Simulation summary

ZrRhAu in I4mm, (110) surface, 12.1 Å film by r2SCAN+SOC (remark: doubtful: it includes the strain energy of another functional's geometry) => γ$_{surf}$ 1.47 J/m2